Simulation summary

At the rVV10 level, C8O4Te2 in Pnnm (+1% biaxial strain in the (001) plane) shows a cell volume per atom of 16.2 Å³/atom.
According to GGA-PBEsol, SrLa$_2$Te$_2$F$_4$ in I4/mmm has a bulk modulus B of 75 GPa.